{"formula": "amorphous Fe47Co43Zr10", "xc": "r²SCAN", "remark": "a learned potential made the glass", "density [g/cm³]": 8.020, "mean coordination": 12.7, "mean bond length [Å]": 2.622, "formation energy [eV/atom]": 0.00914}
{"formula": "a-Si-Al-Te-O (cation ratio Si:Al:Te = 31:5:64)", "xc": "r²SCAN", "remark": "a learned potential made the glass", "static dielectric constant": 15.6}
{"formula": "a-B-Si-Zn-O (cation ratio B:Si:Zn = 54:32:14)", "xc": "r²SCAN", "remark": "a learned potential made the glass", "static dielectric constant": 4.79}
{"formula": "a-As4SeS5", "xc": "r²SCAN", "remark": "a learned potential made the glass", "static dielectric constant": 9.88}
{"formula": "amorphous Ge44P14Te24Se18", "xc": "r2SCAN+rVV10", "remark": "a learned potential made the glass", "density [g/cm³]": 4.869, "Young's modulus [GPa]": 30.4, "mean coordination": 3.03, "mean bond length [Å]": 2.527, "formation energy [eV/atom]": 0.0221}
{"formula": "a-Hf-Si-Ta-O (cation ratio Hf:Si:Ta = 52:37:11)", "xc": "r2SCAN with HSE06's shift", "remark": "a learned potential made the glass", "calculated Tauc gap [eV]": 5.50, "refractive index at 633 nm": 1.850}
{"formula": "amorphous germanium-arsenic-selenium (11 at.% Ge, 42 at.% As and 47 at.% Se)", "xc": "HSE", "remark": "a learned potential made the glass", "calculated gap without tail states [eV]": 2.09}
{"formula": "a-(Si0.94Zr0.06)O2", "xc": "r²SCAN", "remark": "a learned potential made the glass", "static dielectric constant": 4.10}
{"formula": "a-Si-Mg-P-O (cation ratio Si:Mg:P = 62:29:9)", "xc": "r2SCAN+rVV10", "remark": "a learned potential made the glass", "density [g/cm³]": 2.528, "Young's modulus [GPa]": 71.1, "mean coordination of the cations": 4.19, "mean bond length [Å]": 1.743, "formation energy [eV/atom]": -2.90}
{"formula": "a-Ca-Al-Si-O (cation ratio Ca:Al:Si = 50:28:22)", "xc": "r²SCAN", "remark": "a learned potential made the glass", "static dielectric constant": 9.61}
{"formula": "a-Si23.3B14.9O47.6N14.2", "xc": "r2SCAN+rVV10", "remark": "a learned potential made the glass", "density [g/cm³]": 2.170, "Young's modulus [GPa]": 73.7, "mean coordination of the cations": 3.55, "mean bond length [Å]": 1.571, "formation energy [eV/atom]": -2.32}
{"formula": "a-Al31.4B10.5O48.8N9.3", "xc": "r²SCAN", "remark": "a learned potential made the glass", "static dielectric constant": 7.77}